First-principles data

* attack of OH⁻ in water that splits the Si–O bond of the anionic borosilicate glass model cluster [Si(OH)3–OB(OH)3]⁻, microsolvated by 3 extra waters, 1 mol/L etchant, associative route: PBE0-D3(BJ)/SMD//B3LYP-D4 (remark: this method missed its lab check; continuum solvation is poor at so high a charge) reactant-complex free energy at 25 °C, referenced to the free reactants -3.5 kJ/mol, G(TS1) − G(separated reactants) for Si–O formation at 25 °C 65.8 kJ/mol, free energy of the adduct intermediate relative to the isolated reactants at 25 °C 46.2 kJ/mol, free energy of the second transition state (Si–O bond breaking and hydrogen transfer) with respect to the isolated reactants at 25 °C 54.1 kJ/mol, free energy of the product complex with respect to the isolated reactants at 25 °C 6.4 kJ/mol
* product complex for the gas-phase ligand-exchange reaction In(CH3)3 + SiH2I2 → In(CH3)2I + SiH2ICH3, spin multiplicity 1: ωB97M-V//ωB97X-D3(BJ) (remark: not checked against measurements) 298 K enthalpy referenced to the isolated reactants -148.9 kJ/mol